rubidium metavanadate (space group Pbcm) by r2SCAN+rVV10 → ρ 3.68 g/cm^3, energy relative to competing phases -20 meV/atom, cohesive energy of the solid 5.44 eV atom⁻¹
KCuMnTe₂ (space group P4/nmm) by DFT (r2SCAN) → ρ 4.87 g/cm^3, energy relative to competing phases 87 meV/atom, cohesive energy of the solid 3.13 eV atom⁻¹, Fermi-level density of states 0.44 per eV per atom
KNaPtAs₂ (space group P1̄) by DFT (r2SCAN) → ρ 6.19 g/cm^3, energy relative to competing phases 46 meV/atom, cohesive energy of the solid 3.26 eV atom⁻¹
rock salt calcium telluride, nonmagnetic calculation by DFT (r2SCAN) → ρ 4.29 g/cm^3, cohesive energy of the solid 4.10 eV atom⁻¹ [experiment: CaTe (B1, Fm-3m): density 4.33 g/cm³; CaTe (Fm-3m): cohesive energy 662 kJ/mol (heats of formation)]
Tl₂CaO₄ (space group Fd3̄m) by r2SCAN+rVV10 → ρ 7.85 g/cm^3, energy relative to competing phases 40 meV/atom, cohesive energy of the solid 4.14 eV atom⁻¹
V₃Mo₂O₁₃ (space group C2/m) by r2SCAN+U → ρ 4.09 g/cm^3, energy relative to competing phases 121 meV/atom
cesium permanganate (space group I4₁/amd) by DFT (r2SCAN) → ρ 3.64 g/cm^3, energy relative to competing phases 3 meV/atom, cohesive energy of the solid 4.14 eV atom⁻¹ [experiment: CsMnO4 (orthorhombic, Pnma): density 3.597 g/cm³]
perovskite YVO₃ (space group Pnma) by r2SCAN+U → ρ 5.53 g/cm^3, energy relative to competing phases -49 meV/atom
NaBaAs (space group P6₃mc) by r2SCAN+rVV10 → ρ 4.38 g/cm^3, energy relative to competing phases 50 meV/atom, cohesive energy of the solid 3.17 eV atom⁻¹
yttrium borate (space group Pnma) by DFT-PBE → ρ 4.48 g/cm^3, energy relative to competing phases 70 meV/atom, cohesive energy of the solid 7.01 eV atom⁻¹
Gd₁₁CuSiS₁₅ (space group P1) by DFT (r2SCAN) → ρ 6.34 g/cm^3, energy relative to competing phases 94 meV/atom, cohesive energy of the solid 5.57 eV atom⁻¹
CrTcF7 (space group Cmmm) by r2SCAN+U → ρ 3.98 g/cm^3, energy relative to competing phases 64 meV/atom
CaMgSc2O5 (space group Cmcm) by DFT-PBE → ρ 3.72 g/cm^3, energy relative to competing phases 17 meV/atom, cohesive energy of the solid 6.24 eV atom⁻¹
ZrMnGe (space group P6̄2m) by DFT (r2SCAN) → ρ 7.05 g/cm^3, cohesive energy of the solid 4.98 eV atom⁻¹, Fermi-level density of states 0.342 per eV per atom
Tb₃Ni₂Sb₂As (space group R3m) by DFT (r2SCAN) → ρ 8.62 g/cm^3, energy relative to competing phases 109 meV/atom, Fermi-level density of states 0.22 per eV per atom
Li₃VS₄ (space group P4̄3m) by r2SCAN+rVV10 → ρ 1.64 g/cm^3, energy relative to competing phases 33 meV/atom, cohesive energy of the solid 3.99 eV atom⁻¹